Computed values

* Al3PAs2 (P3m1): PET-MAD-S 1.6+D3(BJ) (machine-learned potential) lowest optical phonon frequency at Γ (imaginary shown as negative) 67.94 1/cm
* CdSnGe2O7 (C2): MACE-MPA-0 (machine-learned potential) lowest optical phonon frequency at Γ (imaginary shown as negative) 34.63 1/cm
* In2Ga2AsBi3 (R3m): PBE+D3(BJ) lowest optical phonon frequency at Γ (imaginary shown as negative) 25.04 1/cm
* hcp Y (P63/mmc), -0.75% uniaxial strain along [11-20]: PET-OMat-S (machine-learned potential) lowest optical phonon frequency at Γ (imaginary shown as negative) 76.01 1/cm
* δ-TiH2, uniaxial strain ∥ [111]: +2.4%, transverse dimensions constant: PET-MAD-S 1.6 (machine-learned potential) lowest optical phonon frequency at Γ (imaginary shown as negative) 1072 1/cm
* MgGeN2 (R3m), under biaxial strain of -1% in the (0001) plane: DFT (PBE) lowest optical phonon frequency at Γ (imaginary shown as negative) 151.5 1/cm
* CaAl2Si2 (calcium aluminum silicide) (P-3m1): SevenNet-0 (machine-learned potential) lowest optical phonon frequency at Γ (imaginary shown as negative) 87.99 1/cm
* MoReS4 (molybdenum rhenium sulfide), sheet, ε_biax = +0.8% in plane: DFT (PBE) lowest optical phonon frequency at Γ (imaginary shown as negative) 112.8 1/cm
* hexagonal La2O3 (P-3m1): DFT (PBE) lowest optical phonon frequency at Γ (imaginary shown as negative) 97.02 1/cm
* BaMgS2 (barium magnesium sulfide) (R-3m): PET-OMAD-S+D3(BJ) (machine-learned potential) lowest optical phonon frequency at Γ (imaginary shown as negative) 120.2 1/cm
* B3PAsSb (P3m1): DFT-LDA lowest optical phonon frequency at Γ (imaginary shown as negative) 108.6 1/cm
* InBP2 (P-4m2): PET-OMAD-S (machine-learned potential) lowest optical phonon frequency at Γ (imaginary shown as negative) 131.6 1/cm